Relaxed structures from a DFT study of these cases:
- a Si dangling bond (backed by three N) with added O near the interface of Si3N4 on the polar faces of GaN
- a Si dangling bond (backed by three N) near the interface of Si3N4 on the polar faces of GaN

They can include metastable forms and reference structures, such as a clean host or a free molecule. Learned potentials proposed many of the starting structures, and made any amorphous part.

A periodic cell (Ga75H20N146OSi50, charge +1), relaxed in r2SCAN:
292
Lattice="11.4786 0 0 -0.4415 11.4701 0 -0.2932 -0.2245 23.9293" pbc="T T T"
H 7.156 10.29 0.058
N 10.11 1.173 0.463
N -0.026 6.576 0.577
N 6.94 1.931 0.828
N 9.164 4.355 0.759
N 6.005 5.003 0.805
N 10.488 9.586 0.802
N 4.26 11.054 0.843
N 1.641 0.384 0.864
N 3.786 2.663 0.869
N 0.71 3.508 0.87
N 2.978 5.736 0.892
N 8.244 7.312 0.942
N 5.199 8.044 0.93
N 2.116 8.814 0.864
N 7.362 10.368 1.042
Ga 8.689 2.475 1.269
Ga 9.182 10.925 1.33
Ga 0.35 1.625 1.383
Ga 5.642 3.156 1.417
Ga 7.777 5.508 1.444
Ga 1.717 6.991 1.392
Ga 10.072 7.79 1.36
Ga 0.789 10.136 1.406
Ga 6.486 0.248 1.497
Ga 3.318 0.857 1.499
Ga 2.525 4.043 1.483
Ga 10.903 4.824 1.458
Ga 4.662 6.243 1.455
Ga 3.862 9.293 1.533
Ga 6.939 8.571 1.571
N 8.752 2.469 3.29
N 10.059 7.811 3.325
N 9.175 10.902 3.311
N 6.49 0.169 3.439
N 3.429 0.917 3.438
N 0.312 1.703 3.358
N 5.611 3.233 3.381
N 2.527 3.968 3.427
N 10.932 4.798 3.375
N 7.823 5.516 3.384
N 4.755 6.293 3.424
N 1.645 7.061 3.378
N 3.863 9.335 3.447
N 0.77 10.089 3.381
N 6.954 8.582 3.479
Ga 1.635 0.416 4.004
Ga 10.044 1.204 3.998
Ga 6.971 1.974 3.971
Ga 3.862 2.708 4.037
Ga 0.761 3.474 4.009
Ga 9.163 4.239 3.981
Ga 6.056 5.005 4.023
Ga 2.973 5.774 4.001
Ga -0.098 6.57 4.028
Ga 8.301 7.297 4.013
Ga 2.076 8.83 4.038
Ga 10.484 9.612 3.979
Ga 7.414 10.393 4.015
Ga 5.185 8.055 4.078
Ga 4.302 11.127 4.076
N 6.972 1.969 5.945
N 9.179 4.25 5.939
N 10.492 9.624 5.942
N 1.653 0.432 5.977
N 10.055 1.201 5.963
N 3.871 2.722 5.989
N 0.776 3.486 5.964
N 6.079 5.01 5.971
N 2.985 5.78 5.97
N -0.101 6.557 5.978
N 8.305 7.319 5.96
N 5.193 8.078 6.016
N 2.098 8.852 5.989
N 7.418 10.393 5.969
N 4.311 11.139 6.019
Ga 6.529 0.193 6.599
Ga 3.416 0.947 6.619
Ga 0.341 1.711 6.613
Ga 8.729 2.472 6.587
Ga 5.64 3.224 6.595
Ga 2.543 3.995 6.6
Ga 10.942 4.76 6.585
Ga 7.851 5.528 6.556
Ga 4.753 6.278 6.596
Ga 1.676 7.062 6.593
Ga 10.064 7.853 6.586
Ga 6.976 8.605 6.575
Ga 3.862 9.355 6.618
Ga 0.772 10.125 6.614
Ga 9.18 10.892 6.601
N 8.734 2.482 8.547
N 10.964 4.766 8.544
N 7.859 5.545 8.497
N 1.691 7.072 8.545
N 10.081 7.883 8.536
N 6.985 8.62 8.527
N 6.525 0.192 8.568
N 3.428 0.959 8.575
N 0.359 1.719 8.584
N 5.643 3.226 8.553
N 2.554 3.997 8.564
N 4.773 6.28 8.552
N 3.87 9.355 8.569
N 0.79 10.127 8.594
N 9.186 10.899 8.565
Ga 9.178 4.283 9.127
Ga 6.114 5.003 9.147
Ga -0.091 6.576 9.105
Ga 8.315 7.328 9.102
Ga 5.223 8.079 9.116
Ga 1.681 0.441 9.232
Ga 10.066 1.214 9.182
Ga 6.972 1.975 9.191
Ga 3.88 2.737 9.22
Ga 0.809 3.496 9.231
Ga 2.998 5.779 9.165
Ga 2.114 8.844 9.198
Ga 10.505 9.656 9.241
Ga 7.418 10.399 9.179
Ga 4.303 11.148 9.176
N -0.094 6.605 11.031
N 8.344 7.346 11.021
N 10.06 1.229 11.128
N 9.177 4.326 11.06
N 6.136 4.989 11.104
N 3.005 5.793 11.116
N 5.254 8.074 11.062
N 4.277 11.122 11.127
N 1.694 0.44 11.187
N 6.982 1.978 11.171
N 3.892 2.751 11.185
N 0.819 3.516 11.243
N 2.133 8.824 11.205
N 7.407 10.417 11.161
N 10.505 9.714 11.272
Ga 10.94 4.838 11.641
Ga 4.796 6.278 11.64
Ga 7.035 8.593 11.65
Ga 6.467 0.19 11.741
Ga 8.773 2.545 11.693
Ga 7.863 5.61 11.733
Ga 1.643 7.003 11.7
Ga 10.079 7.872 11.716
Ga 3.939 9.317 11.68
Ga 0.345 1.698 11.836
Ga 5.656 3.235 11.778
Ga 9.117 10.992 11.842
Ga 3.444 0.962 11.874
Ga 2.601 4.046 11.902
Ga 0.841 10.153 11.862
H 3.53 1.053 13.438
H 0.272 1.417 13.375
N 9.042 2.89 13.543
N 5.058 6.202 13.519
N 7.142 8.313 13.54
N 6.169 0.159 13.611
N 10.781 5.134 13.591
N 10.016 7.785 13.621
N 8.096 5.738 13.68
N 1.272 7.033 13.664
N 4.44 8.927 13.747
N 2.956 4.36 13.764
N 1.391 9.905 13.784
N 5.625 3.254 13.948
N 9.095 -0.035 13.96
H -0.014 4.461 13.982
H 4.761 9.886 13.981
H 6.59 3.584 14.086
Si 9.164 4.509 14.093
Si 5.695 7.639 14.112
Si 8.456 7.4 14.171
Si 1.985 8.405 14.163
Si 4.521 4.817 14.326
Si -0.299 6.741 14.28
H 0.538 2.536 14.435
H 9.378 10.896 14.474
Si 5.802 1.508 14.687
Si 8.995 1.68 14.732
Si 7.03 11.233 14.659
N 3.517 8.462 14.811
N 0.622 3.311 15.096
Si 2.193 3.942 15.23
Si 1.03 10.532 15.305
N 7.425 1.426 15.364
N 1.703 0.703 15.66
N 9.266 4.206 15.747
N 5.793 7.682 15.836
N 10.832 10.555 15.75
N 10.248 1.728 15.949
N 3.46 2.877 15.861
N 8.503 7.879 15.881
N 4.83 0.703 15.998
N 4.544 5.164 16.038
N -0.416 6.757 16.035
N 6.626 10.226 15.957
Si 10.715 3.373 16.154
Si 3.166 1.306 16.335
N 1.827 5.261 16.314
Si 0.033 0.69 16.389
H 9.067 4.948 16.406
Si 4.303 8.212 16.355
Si 7.077 8.618 16.465
N 1.435 9.579 16.826
Si 4.57 3.695 16.929
Si 9.808 7.557 16.945
Si 5.294 10.946 16.908
H 6.71 2.666 16.997
Si 3.249 5.657 17.131
Si 0.435 5.692 17.186
N 4.189 9.657 17.319
Si -0.186 10.02 17.338
N 3.281 7.345 17.406
N 6.033 3.131 17.606
N -0.374 4.14 17.602
H 6.814 6.11 17.848
Si 2.652 8.939 17.906
N 2.702 1.493 17.956
N 10.361 8.839 18.006
N 0.042 0.156 18.085
N 9.436 6.391 18.125
N 3.504 4.238 18.183
N 7.067 8.761 18.168
N 6.729 0.101 18.257
H 8.978 1.938 18.296
H 2.117 0.775 18.37
N 0.66 6.62 18.684
Si 7.945 5.952 18.796
Si 7.336 10.314 18.947
N 9.713 2.083 18.988
Si 2.88 2.845 18.989
Si 10.008 3.794 18.979
N 8.28 4.284 19
Si 6.709 3.647 19.16
Si 10.418 0.595 19.428
Si 10.587 6.423 19.443
Si 5.819 0.931 19.474
N 2.103 8.797 19.536
N 8.967 10.623 19.492
Si 6.481 8.038 19.705
Si 10.091 9.223 19.698
N 4.134 2.103 20.013
N 5.473 4.623 20.044
N 1.518 3.006 20.053
N 10.871 4.83 20.078
Si 1.66 7.156 20.076
N 4.442 11.109 20.11
N 6.6 2.259 20.226
N 7.488 6.781 20.239
N 4.869 7.769 20.254
N 2.662 5.809 20.438
N 9.883 7.69 20.36
N 6.61 9.652 20.363
N 2.119 0.246 20.535
Si 1.11 4.578 20.682
Si 4.466 6.035 20.722
N -0.088 9.825 20.722
Si 3.729 0.628 20.846
Si 1.655 9.986 20.756
Si 5.22 3.149 20.921
Si 4.704 9.501 20.96
N 10.975 0.922 21.121
Si 1.129 1.554 21.077
H -0.454 10.653 21.206
Si 8.663 7.262 21.505
H 0.11 8.111 21.542
N 0.664 7.257 21.607
N 3.053 9.716 21.856
Si 7.229 9.978 21.97
N 8.327 0.178 22.181
O 4.99 6 22.29
N 4.552 3.435 22.443
N 7.239 4.253 22.438
N 0.716 4.742 22.365
N 9.503 5.937 22.384
N 8.174 8.64 22.351
N 4.03 0.833 22.502
Si 9.75 1.208 22.528
N 5.483 10 22.487
H 7.55 0.707 22.601
N 1.625 2.214 22.587
N 10.049 2.961 22.559
Si -0.231 6.146 22.704
Si 8.827 4.321 22.881
Si 5.733 4.665 22.987
Si 4.001 10.724 23.043
Si 3.38 2.309 23.09
Si 0.302 3.267 23.083
H 10.131 9.345 23.71
H 4.932 7.824 23.837
H 1.899 8.59 23.773
H 7.899 7.246 23.861

A periodic cell (Ga75H20N146OSi50, charge +1), relaxed in r2SCAN:
292
Lattice="11.4786 0 0 -0.4415 11.4701 0 -0.2932 -0.2245 23.9293" pbc="T T T"
H 7.256 10.408 0.006
N 10.125 1.217 0.433
N -0.004 6.629 0.538
N 9.148 4.408 0.684
N 6.081 5.084 0.655
N 1.662 0.431 0.833
N 6.957 1.993 0.771
N 3.787 2.712 0.841
N 0.714 3.549 0.843
N 3.012 5.778 0.846
N 2.138 8.86 0.827
N 10.516 9.64 0.777
N 4.283 11.1 0.798
N 8.281 7.382 0.905
N 5.23 8.103 0.867
N 7.396 10.432 1.003
Ga 8.705 2.506 1.246
Ga 5.656 3.22 1.347
Ga 10.109 7.847 1.347
Ga 9.214 10.973 1.33
Ga 0.371 1.667 1.369
Ga 10.916 4.876 1.422
Ga 7.804 5.59 1.421
Ga 4.699 6.294 1.398
Ga 1.747 7.032 1.366
Ga 0.816 10.185 1.393
Ga 6.516 0.307 1.462
Ga 3.334 0.908 1.48
Ga 2.537 4.094 1.465
Ga 6.967 8.638 1.531
Ga 3.885 9.34 1.496
N 0.335 1.744 3.336
N 8.776 2.512 3.255
N 5.633 3.289 3.318
N 10.945 4.841 3.335
N 7.846 5.563 3.343
N 1.67 7.1 3.344
N 10.087 7.856 3.302
N 9.204 10.946 3.297
N 6.514 0.216 3.399
N 3.454 0.959 3.411
N 2.545 4.014 3.4
N 4.788 6.333 3.363
N 6.979 8.63 3.437
N 3.889 9.376 3.406
N 0.797 10.133 3.36
Ga 6.987 2.023 3.945
Ga 1.661 0.458 3.999
Ga 10.069 1.247 3.992
Ga 3.887 2.754 4.013
Ga 0.781 3.516 3.997
Ga 9.184 4.282 3.965
Ga 6.079 5.049 4.001
Ga 3.002 5.818 3.979
Ga -0.073 6.611 4.013
Ga 8.327 7.348 3.997
Ga 5.212 8.095 4.048
Ga 2.103 8.87 4.022
Ga 10.514 9.654 3.976
Ga 7.437 10.439 4.002
Ga 4.327 11.168 4.057
N 6.994 2.005 5.914
N 0.799 3.52 5.947
N 9.203 4.287 5.916
N 6.104 5.046 5.942
N 3.012 5.816 5.939
N 8.332 7.356 5.937
N 10.519 9.658 5.931
N 7.444 10.427 5.949
N 1.678 0.469 5.962
N 10.082 1.236 5.951
N 3.895 2.757 5.962
N -0.076 6.592 5.955
N 5.218 8.107 5.98
N 2.121 8.886 5.966
N 4.333 11.172 5.995
Ga 7.874 5.565 6.55
Ga 6.552 0.225 6.589
Ga 3.439 0.981 6.617
Ga 0.369 1.744 6.622
Ga 8.751 2.507 6.576
Ga 5.663 3.259 6.584
Ga 2.569 4.034 6.593
Ga 10.969 4.798 6.582
Ga 4.775 6.311 6.589
Ga 1.704 7.095 6.588
Ga 10.092 7.887 6.59
Ga 6.997 8.636 6.566
Ga 3.887 9.382 6.607
Ga 0.8 10.161 6.618
Ga 9.207 10.923 6.603
N 8.759 2.508 8.528
N 5.666 3.25 8.535
N 10.995 4.798 8.534
N 7.883 5.575 8.487
N 4.79 6.298 8.536
N 1.72 7.098 8.529
N 10.111 7.914 8.538
N 7.001 8.639 8.51
N 3.894 9.37 8.546
N 6.549 0.21 8.55
N 3.447 0.983 8.573
N 0.391 1.742 8.593
N 2.58 4.029 8.551
N 0.818 10.161 8.586
N 9.217 10.922 8.563
Ga 9.208 4.31 9.118
Ga 6.133 5.029 9.145
Ga -0.053 6.609 9.125
Ga 8.34 7.363 9.108
Ga 5.239 8.092 9.125
Ga 10.09 1.241 9.188
Ga 6.995 1.995 9.18
Ga 3.899 2.766 9.219
Ga 0.84 3.526 9.24
Ga 3.016 5.808 9.191
Ga 2.134 8.87 9.21
Ga 7.445 10.412 9.174
Ga 4.321 11.158 9.166
Ga 1.709 0.456 9.278
Ga 10.547 9.689 9.273
N 9.213 4.345 11.043
N -0.048 6.639 11.044
N 8.364 7.381 11.025
N 10.082 1.254 11.13
N 6.157 4.995 11.097
N 3.018 5.81 11.141
N 5.264 8.055 11.063
N 7.44 10.412 11.145
N 4.289 11.111 11.105
N 7.004 1.979 11.151
N 3.907 2.774 11.18
N 0.85 3.54 11.243
N 2.152 8.845 11.169
N 1.728 0.441 11.259
N 10.565 9.749 11.31
Ga 10.976 4.873 11.642
Ga 6.487 0.174 11.701
Ga 8.789 2.571 11.689
Ga 7.889 5.626 11.701
Ga 4.811 6.257 11.685
Ga 10.113 7.902 11.722
Ga 7.023 8.6 11.674
Ga 3.944 9.295 11.712
Ga 5.681 3.235 11.771
Ga 1.684 7.059 11.794
Ga 9.143 11.01 11.847
Ga 3.498 0.977 11.865
Ga 0.368 1.725 11.855
Ga 2.623 4.07 11.946
Ga 0.938 10.121 11.996
H 3.752 1.133 13.444
H 0.245 1.544 13.4
N 6.133 0.046 13.542
N 8.985 2.945 13.543
N 10.826 5.191 13.582
N 8.109 5.762 13.622
N 5.046 6.112 13.585
N 10.032 7.807 13.623
N 7.028 8.289 13.566
N 1.422 7.126 13.721
N 4.084 8.697 13.699
N 2.99 4.308 13.834
N 9.058 0.001 13.927
N 5.613 3.165 13.892
H 0.022 4.526 13.989
N 1.589 9.829 13.957
H 6.59 3.418 14.087
Si 9.185 4.564 14.074
Si 8.435 7.402 14.12
Si 5.528 7.628 14.131
H 4.283 9.638 14.074
Si -0.188 6.823 14.264
Si 4.594 4.686 14.387
Si 2.402 8.346 14.427
H 0.542 2.68 14.48
H 9.35 10.959 14.467
Si 5.651 1.374 14.58
Si 6.992 11.199 14.598
Si 8.885 1.716 14.71
N 0.617 3.422 15.184
N 7.304 1.386 15.297
Si 2.232 3.954 15.314
Si 0.934 10.579 15.281
N 1.554 0.786 15.566
N 9.246 4.307 15.742
N 10.704 10.614 15.688
N 5.724 7.667 15.839
N 8.499 7.821 15.834
N 4.698 0.506 15.904
N 10.148 1.823 15.913
N 3.419 2.781 15.892
N 6.617 10.183 15.896
N -0.359 6.75 16.03
N 4.753 4.893 16.145
N 2.829 8.045 16.105
Si 10.662 3.447 16.172
Si -0.085 0.764 16.316
Si 3.055 1.214 16.3
H 9.074 5.085 16.363
Si 7.076 8.586 16.358
N 2.022 5.287 16.472
Si 4.4 8.042 16.764
Si 9.81 7.517 16.899
N 1.301 9.966 16.931
Si 5.29 10.882 16.872
H 6.463 2.092 17.048
Si 4.583 3.39 17.025
Si 0.534 5.723 17.18
Si 3.517 5.476 17.301
Si -0.357 10.13 17.303
N 4.262 9.62 17.495
N -0.375 4.17 17.63
Si 2.53 9.088 17.62
N 5.763 2.386 17.741
H 6.841 5.93 17.808
N 2.617 1.401 17.946
N 10.296 8.85 17.943
N -0.175 0.228 18.036
N 9.406 6.369 18.104
N 4.022 6.981 18.105
N 7.077 8.696 18.077
N 6.877 0.052 18.176
H 2.051 0.666 18.348
N 3.561 4.057 18.257
H 8.825 2.079 18.496
N 0.647 6.676 18.643
Si 7.937 5.876 18.795
Si 7.309 10.234 18.879
Si 2.691 2.781 18.96
Si 6.013 1.26 19.102
N 9.642 2.129 19.102
Si 10.092 3.811 19.06
Si 10.312 0.597 19.432
N 8.376 4.328 19.354
Si 10.584 6.448 19.396
N 4.815 7.082 19.352
N 2.16 8.773 19.358
Si 6.366 7.894 19.462
N 8.895 10.559 19.544
Si 10.083 9.211 19.639
N 4.946 0.044 19.879
N 1.269 2.983 19.96
Si 1.693 7.164 19.974
N 10.921 4.914 20.1
N 3.755 2.302 20.186
N 5.52 4.534 20.168
N 7.417 6.793 20.216
N 9.867 7.696 20.324
N 6.395 9.503 20.265
N 6.526 2.243 20.444
N 2.607 5.718 20.375
N 2.094 0.257 20.485
Si 7.153 3.885 20.456
Si 4.419 5.824 20.549
Si 1.707 10.003 20.533
N -0.038 9.816 20.571
Si 1.097 4.582 20.665
Si 3.69 0.737 20.774
Si 4.832 10.13 20.822
Si 5.016 3.076 20.866
Si 1.08 1.553 21.035
N 10.95 0.872 21.13
H -0.395 10.623 21.099
Si 8.632 7.296 21.435
H 0.18 8.166 21.476
N 0.72 7.304 21.555
N 3.234 9.873 21.598
Si 7.246 10.018 21.884
N 8.367 0.193 22.113
O 5.001 6.118 22.107
N 7.318 4.305 22.174
N 8.142 8.673 22.277
H 7.552 0.729 22.429
N 0.727 4.783 22.358
N 9.509 5.989 22.352
N 5.571 10.341 22.392
N 3.981 0.903 22.459
Si 9.776 1.209 22.5
N 1.609 2.256 22.53
N 10.062 2.991 22.508
N 4.541 3.503 22.452
Si -0.194 6.207 22.658
Si 8.926 4.371 22.847
Si 5.688 4.751 22.847
Si 4.05 10.861 23.008
Si 3.35 2.372 23.06
Si 0.316 3.306 23.057
H 1.894 8.62 23.735
H 10.171 9.408 23.686
H 7.945 7.314 23.824
H 4.953 7.874 23.774

A periodic cell (Ga75H20N146OSi50, charge +1), relaxed in r2SCAN:
292
Lattice="11.4786 0 0 -0.4415 11.4701 0 -0.2932 -0.2245 23.9293" pbc="T T T"
H 7.271 10.255 0.028
N 10.162 1.206 0.472
N 0.003 6.616 0.602
N 9.197 4.386 0.733
N 1.686 0.416 0.844
N 6.996 1.96 0.803
N 3.844 2.704 0.848
N 6.145 4.981 0.779
N 2.161 8.841 0.837
N 10.534 9.618 0.798
N 4.305 11.094 0.783
N 0.76 3.535 0.882
N 3.049 5.76 0.875
N 5.255 8.073 0.911
N 8.296 7.346 0.962
N 7.415 10.386 1.018
Ga 8.743 2.479 1.274
Ga 9.229 10.953 1.334
Ga 6.534 0.263 1.447
Ga 0.403 1.653 1.386
Ga 5.692 3.156 1.426
Ga 4.741 6.259 1.42
Ga 1.777 7.016 1.376
Ga 10.125 7.831 1.385
Ga 0.84 10.167 1.393
Ga 3.369 0.894 1.462
Ga 2.582 4.07 1.48
Ga 10.96 4.858 1.46
Ga 7.858 5.55 1.493
Ga 3.91 9.334 1.487
Ga 6.984 8.603 1.576
N 8.793 2.49 3.284
N 10.099 7.836 3.337
N 9.215 10.923 3.309
N 6.531 0.187 3.401
N 3.471 0.938 3.41
N 0.354 1.723 3.356
N 5.653 3.25 3.377
N 2.57 3.989 3.419
N 10.967 4.817 3.372
N 7.873 5.536 3.405
N 4.811 6.304 3.391
N 1.69 7.077 3.362
N 3.905 9.356 3.409
N 0.811 10.11 3.367
N 6.995 8.602 3.478
Ga 1.681 0.435 3.994
Ga 10.087 1.222 3.998
Ga 7.01 1.984 3.965
Ga 3.9 2.723 4.031
Ga 0.804 3.493 4.007
Ga 9.209 4.251 3.997
Ga 6.096 5.019 4.028
Ga 3.021 5.794 3.988
Ga -0.053 6.59 4.028
Ga 8.343 7.325 4.029
Ga 2.12 8.85 4.02
Ga 10.528 9.637 3.983
Ga 7.449 10.417 4.01
Ga 5.22 8.073 4.059
Ga 4.342 11.146 4.052
N 7.001 1.979 5.936
N 9.21 4.261 5.944
N 10.523 9.638 5.94
N 1.685 0.445 5.966
N 10.085 1.214 5.958
N 3.9 2.734 5.979
N 0.808 3.499 5.959
N 6.108 5.022 5.968
N 3.019 5.793 5.955
N -0.069 6.569 5.974
N 8.334 7.332 5.967
N 5.22 8.087 5.997
N 2.128 8.863 5.972
N 7.446 10.406 5.961
N 4.34 11.15 5.998
Ga 6.554 0.203 6.595
Ga 3.446 0.958 6.612
Ga 0.372 1.723 6.612
Ga 8.756 2.48 6.588
Ga 5.668 3.234 6.594
Ga 2.574 4.01 6.598
Ga 10.975 4.771 6.588
Ga 7.878 5.538 6.561
Ga 4.781 6.29 6.597
Ga 1.71 7.073 6.59
Ga 10.096 7.865 6.588
Ga 6.998 8.617 6.573
Ga 3.89 9.365 6.607
Ga 0.805 10.137 6.61
Ga 9.208 10.904 6.6
N 8.752 2.485 8.542
N 5.66 3.232 8.548
N 10.984 4.77 8.543
N 7.874 5.548 8.498
N 4.788 6.282 8.549
N 1.712 7.075 8.54
N 10.101 7.888 8.535
N 6.995 8.623 8.522
N 6.541 0.196 8.56
N 3.446 0.966 8.566
N 0.378 1.726 8.58
N 2.574 4.006 8.56
N 3.889 9.355 8.556
N 0.811 10.132 8.586
N 9.204 10.905 8.558
Ga 9.196 4.285 9.126
Ga -0.07 6.579 9.107
Ga 8.33 7.334 9.098
Ga 5.234 8.077 9.125
Ga 1.699 0.446 9.233
Ga 10.084 1.219 9.183
Ga 6.986 1.98 9.187
Ga 3.895 2.744 9.223
Ga 0.831 3.502 9.237
Ga 6.127 5.008 9.155
Ga 3.016 5.783 9.18
Ga 2.132 8.847 9.198
Ga 10.524 9.664 9.24
Ga 7.435 10.401 9.173
Ga 4.315 11.147 9.166
N -0.085 6.601 11.03
N 8.347 7.346 11.012
N 10.068 1.23 11.126
N 9.185 4.32 11.055
N 6.139 4.986 11.111
N 3.01 5.79 11.133
N 5.25 8.056 11.07
N 7.415 10.409 11.149
N 4.275 11.111 11.109
N 1.701 0.438 11.187
N 6.986 1.977 11.161
N 3.895 2.754 11.186
N 0.831 3.517 11.246
N 2.138 8.82 11.197
N 10.514 9.717 11.264
Ga 10.945 4.834 11.644
Ga 7.029 8.587 11.645
Ga 6.468 0.184 11.712
Ga 8.777 2.541 11.695
Ga 7.871 5.606 11.725
Ga 4.798 6.26 11.684
Ga 1.648 7.004 11.716
Ga 10.084 7.873 11.7
Ga 3.94 9.309 11.69
Ga 0.353 1.699 11.839
Ga 5.66 3.23 11.788
Ga 9.121 10.992 11.841
Ga 3.454 0.959 11.866
Ga 2.608 4.046 11.935
Ga 0.851 10.147 11.865
H 3.554 1.058 13.43
H 0.276 1.433 13.378
N 9.017 2.883 13.546
N 7.116 8.284 13.526
N 6.139 0.125 13.564
N 10.766 5.122 13.588
N 5.049 6.145 13.573
N 10.006 7.781 13.596
N 8.091 5.731 13.666
N 1.258 7.026 13.678
N 2.946 4.349 13.806
N 4.434 8.887 13.756
N 1.395 9.887 13.78
N 9.075 -0.038 13.944
N 5.595 3.209 13.938
H -0.033 4.455 13.998
H 4.765 9.842 13.985
H 6.565 3.509 14.108
Si 9.148 4.499 14.093
Si 8.447 7.391 14.142
Si 5.686 7.595 14.129
Si 1.974 8.39 14.203
Si -0.324 6.732 14.271
Si 4.53 4.746 14.397
H 0.495 2.553 14.465
H 9.35 10.89 14.468
Si 6.999 11.225 14.611
Si 5.727 1.453 14.651
Si 8.947 1.676 14.739
N 3.516 8.441 14.831
N 0.575 3.324 15.131
N 7.363 1.403 15.323
Si 2.157 3.937 15.264
Si 1.009 10.522 15.29
N 1.658 0.692 15.638
N 10.808 10.543 15.73
N 9.222 4.204 15.753
N 8.491 7.891 15.833
N 4.732 0.598 15.912
N 3.385 2.851 15.881
N 5.8 7.65 15.857
N 6.577 10.207 15.885
N 10.203 1.724 15.958
N 11.001 6.729 16.019
N 4.618 5.028 16.142
Si 10.665 3.372 16.185
Si 3.105 1.28 16.343
Si 0.002 0.683 16.37
H 9.04 4.971 16.388
N 1.831 5.27 16.351
Si 4.31 8.19 16.373
Si 7.08 8.641 16.407
N 1.423 9.553 16.808
Si 9.751 7.544 16.928
Si 5.276 10.94 16.871
H 6.386 2.245 17.127
Si 4.484 3.537 17.053
Si 3.274 5.615 17.189
Si 0.415 5.728 17.189
N 4.211 9.628 17.347
Si -0.207 10.006 17.314
N 3.297 7.316 17.415
N 11.056 4.17 17.621
N 5.635 2.492 17.775
H 6.679 5.947 17.853
Si 2.646 8.902 17.909
N 2.605 1.525 17.959
N 10.279 8.861 17.963
N 0.037 0.157 18.062
N 6.832 0.175 18.132
N 9.262 6.39 18.104
N 7.177 8.868 18.107
N 3.448 4.23 18.244
H 2.065 0.783 18.39
H 8.874 1.988 18.509
N 0.474 6.76 18.601
Si 7.819 5.829 18.776
Si 7.418 10.476 18.849
Si 2.632 2.913 18.991
Si 10.059 3.809 19.048
Si 5.867 1.281 19.127
N 9.72 2.11 19.062
N 8.326 4.29 19.314
Si 10.475 0.625 19.441
Si 10.462 6.456 19.387
N 2.1 8.764 19.528
N 9.015 10.685 19.488
Si 6.57 8.29 19.598
Si 10.088 9.263 19.656
N 4.911 -0.08 19.895
N 1.203 2.986 19.989
N 3.791 2.361 20.13
N 10.782 4.927 20.109
Si 1.535 7.11 20.06
N 5.688 4.774 20.23
N 2.258 5.648 20.289
N 7.321 6.824 20.266
N 9.757 7.738 20.304
N 5.031 7.95 20.262
N 6.672 9.867 20.277
N 6.399 2.315 20.428
N 2.127 0.289 20.535
Si 7.216 3.805 20.502
Si 0.984 4.624 20.656
N -0.065 9.843 20.651
Si 1.695 10.028 20.686
Si 3.746 0.768 20.77
Si 4.938 3.335 20.798
Si 5.603 6.395 20.837
Si 4.784 9.788 20.827
Si 1.125 1.586 21.081
N 10.999 0.899 21.178
H -0.436 10.658 21.159
Si 8.667 7.368 21.548
H 0.09 8.252 21.622
N 0.593 7.367 21.652
N 3.156 9.862 21.732
Si 7.254 10.139 21.912
N 8.372 0.291 22.171
N 7.415 4.152 22.23
N 8.139 8.751 22.321
N 4.08 0.949 22.448
N 4.556 3.619 22.443
N 0.64 4.804 22.383
N 9.473 6.024 22.428
N 5.543 10.195 22.389
H 7.575 0.837 22.521
Si 9.814 1.229 22.534
O 5.571 6.202 22.454
N 1.682 2.306 22.559
N 10.117 2.986 22.561
Si -0.222 6.23 22.721
Si 8.992 4.346 22.896
Si 5.846 4.637 22.99
Si 4.051 10.847 22.969
Si 3.426 2.403 23.057
Si 0.366 3.324 23.095
H 1.921 8.606 23.744
H 10.183 9.379 23.707
H 5.013 7.853 23.82
H 7.94 7.243 23.881
